## HgZnTe₂ (Pna2₁)
PET-OMat-S+D3(BJ) (machine-learned potential) results
volume: 31.4 Å³/atom

## Y₂NiGe (P2₁/m), (010)-oriented surface, 4.1 Å film
r²SCAN+rVV10 results
electron affinity: 2.94 eV

## HfZrTi₂N₄ (P4/mmm)
vdW-DF-C09 results
density of states within about 0.4 eV of the Fermi level: 0.430 states/eV per atom

## Ta5Nb2C7 (R-3m)
LDA results
density of states within about 0.4 eV of the Fermi level: 0.328 states/eV per atom

## CrGeO₄ (I4₁md), (100)-oriented surface, 9.3 Å film
r²SCAN+rVV10 results
remark: doubtful: it includes the strain energy of another functional's geometry
surface energy: 1.28 J/m2

## Ti₂InN MAX phase, Hf(In), 25% Hf
HSE06 results
density of states within about 0.4 eV of the Fermi level: 0.452 states/eV per atom

## BaCdP₂O₇ (P1̄), N(O) (site 2 of 7), 1 in 28
r²SCAN+D3(BJ) results
theoretical gap between filled and empty levels: 1.407 eV

## Zr3S4Se2 (P-3m1), Te substituting for Se, 1 in 14
r²SCAN+D3(BJ) results
substitution energy: 0.88 eV

## FeCoGa (I4mm), (100) surface, 7.1 Å film
HSE06 results
density of states within about 0.2 eV of the Fermi level: 0.316 states/eV per atom
spin polarisation near the Fermi level: -20.02 %
largest spin moment on one atom: 3.295 μB

## B₃N₂P (I4̄m2)
PBEsol results
mean electron mass: 0.41 m_e

## CaBi₂S₄, Vac(Bi)× in a sheet, 28-atom cell
WC results
net spin moment of the cell: 1 μB
largest spin moment on one atom: 0.236 μB

## Hf₅VRu₄ (P4/mmm)
PET-OMat-S (machine-learned potential) results
remark: not the ground state
energy of formation: -0.60 eV/atom

## Nb₃Se₂ (I4/mmm), 2D sheet, 1 layer
r²SCAN+D3(BJ) results
energy of formation: -0.63 eV/atom

## Ga₈Al₃ (C2/m), (100)-oriented surface, 8.5 Å film
PBEsol+SOC results
theoretical band gap: 0.00 eV

## TiNiGe, thin (110)-oriented layer, about 8 Å thick (on the ordered crystal's own axes), with Sn for the outermost Ge
PBEsol+DMFT results
largest lasting moment of a d shell in the paramagnet: 0.230 μB
largest instantaneous moment of a d shell: 1.626 μB
mass enhancement of the quasiparticles: 1.184

## Cu₄Bi₄Hf₂O₈SeS₃ (Amm2)
HSE06 results
remark: doubtful: it includes the strain energy of another functional's geometry
energy of mixing from Cu2Bi2HfO4Se2 and Cu2Bi2HfO4S2 in the I4/mmm structure: 1.421 meV/atom

## ScInZnSe₃ (P2₁/m), (010)-oriented surface, 3.9 Å film
r2SCAN results
theoretical band gap: 2.36 eV

## Pt2Ni5Al7 (P2/m)
r2SCAN results
density of states within about 0.4 eV of the Fermi level: 0.385 states/eV per atom

## WNi₃Zn₂ (P4/mmm), (101)-oriented surface, 12.9 Å film
r2SCAN results
theoretical band gap: 0.00 eV

## Ba₃Hf₂O₇ (I4/mmm)
r²SCANh results
theoretical band gap: 4.99 eV

## Fe₇Co₂ (P3̄m1), (0001)-oriented surface, 14.6 Å film
r2SCAN results
mean distance to the nearest neighbour: 2.397 Å
distance between the film's outermost nuclei: 13.74 Å
shortest distance between two atoms: 2.342 Å

## layered perovskite Sr₂VO₄, K(Sr), 1 in 10
r²SCAN+rVV10 results
density of states within about 0.4 eV of the Fermi level: 0.251 states/eV per atom
spin polarisation near the Fermi level: 88.33 %
net spin moment of the cell: 3.951 μB
largest spin moment on one atom: 0.720 μB

## NaHf₂N₃ (P3̄m1), Sr(Na), 1 in 4
LDA results
remark: doubtful: it includes the strain energy of another functional's geometry
substitution energy: -0.99 eV

## Ag₂HgSiS₃Te (Cm)
r2SCAN results
volume: 24.3 Å³/atom